Simulation summary

At the DFT (r2SCAN) level, Zr6IrC4 [Cmcm] shows a density of states at the Fermi level of 0.25 per eV per atom. At the DFT (r2SCAN) level, MgSn₃ [Pm-3m] shows a density of states at the Fermi level of 0.34 per eV per atom. According to DFT (r2SCAN), U₂Co₃Si [P6₃/mmc] has a density of states at the Fermi level of 0.83 per eV per atom. According to r2SCAN+rVV10, K₃MgBr₆ [Cmc2₁] has a density of states at the Fermi level of 0.062 per eV per atom.